Calculated properties

Task: estimate the r²SCAN result for SrIr2As2 [I4/mmm].
Answer: E$_{form}$ -0.6 eV per atom